- Bi₂IrFeO₆ (P4mm): MACE-MPA-0 (machine-learned potential) (remark: without LO-TO splitting) ω_max(Γ) 611 cm^-1
- Al₅GaP₆ (P31m): PBE (remark: without LO-TO splitting) ω_max(Γ) 427 cm^-1
- BaHgS₂ (R3̄m): SevenNet-l3i5 (machine-learned potential) (remark: without LO-TO splitting) ω_max(Γ) 337 cm^-1
- NaZnAs (P4/nmm): SevenNet-l3i5 (machine-learned potential) (remark: without LO-TO splitting) ω_max(Γ) 182 cm^-1